DFT results

Within r2SCAN+rVV10, a free-standing (112) film of 8 cation layers cut from tetragonal (P42/nmc) HfO2 (indexed on a 3.6 × 3.6 × 5.2 Å cell, with 2 × (O replaced by 2 F) on each face per 36 Å² cell) (remark: not checked against measurements; the bare film is only metastable; it may have no barrier to the lower form; only metastable) is found to have a total-energy change per oxygen atom of the bare film replaced by 2 F, with uptake of HF and release of H2O (exothermic if negative) of -2.907 eV and a change in ionization potential relative to the bare film (from the bulk VBM, averaged over both surfaces) of 3.29 eV.
an unsupported (101) nanosheet comprising 4 cationic layers of orthorhombic Pca21-ZrO2 (polarization along c, per 37 Å² cell: 3 H2O on each side, 1 H⁺ removed from the positive side and added to the negative side) was studied in LDA on r2SCAN+rVV10 geometries (remark: not checked against measurements; the bare film is only metastable), where its H2O adsorption energy per cell relative to the bare film (negative = favorable) equals -10.524 eV.
a vacuum-separated Hf0.5Zr0.5O2 (001) slab containing 6 cation planes and constructed from the tetragonal structure (space group P42/nmc) (indices based on a 3.6 × 3.6 × 5.2 Å unit cell, alternating Hf/Zr layers, 1 substitution(s) of 2 F for one O per 26 Å² on each side) was studied in LDA on r2SCAN+rVV10 geometries (remark: not checked against measurements; the film left that phase as it relaxed, and what it became depends on the search; the bare film is only metastable), where its total-energy change per oxygen atom of the bare film replaced by 2 F, with uptake of HF and release of H2O (exothermic if negative) equals -3.114 eV.